First-principles data

Formula	Space group	Case	Method	d_min(C-N) [Å]
cubic HfN	No. 225	C(i) defect, another low site, C takes a site of N and pushes that atom out, C next to 1 N, host N displaced off the lattice sites, 0.01 Å from the nearest ideal N site	r2SCAN meta-GGA	1.46